Simulation summary

Within r²SCAN+rVV10, wurtzite AlN with Mg on 8.33% of the cation sites and Si on 8.33% of the cation sites ((0001) film at 0% biaxial strain, one quasi-random Al40Mg4Si4N48 cell, single domain) (remark: not checked against measurements) is found to have a piezoelectric coefficient e33 of 1.49 C m⁻², a piezoelectric coefficient e31 of -0.59 C m⁻², a piezoelectric coefficient e15 of -0.32 C m⁻² and an effective e31 of a clamped film of -1.03 C m⁻².